- interstitial F at the tetragonal MoSi₂(110)/Ru(0001) coincidence interface, A = 1.24 nm² per solute, coincidence lattice of 7:19 surface meshes, azimuthal rotation 4.2°, Ru strained by 1.6% and 1.3%: r2SCAN (remark: not checked against measurements; an idealized interface, with no sites tried inside the Ru) ground-state-site segregation energy from an interstitial site in bulk MoSi₂ (negative if energetically favourable) -2.24 eV
- interstitial F at the coincidence interface of tetragonal MoSi2(110) with O-terminated α-quartz SiO2(0001), one impurity atom per 1.59 nm², near-coincidence match of 9:7 surface cells, in-plane rotation 19°, misfit accommodated by straining SiO₂ 4.4% and 4%: r2SCAN (remark: not checked against measurements; an idealized interface, with no sites tried inside the SiO2; the partner has distorted) ground-state-site segregation energy from an interstitial site in bulk MoSi₂ (negative if energetically favourable) -6.72 eV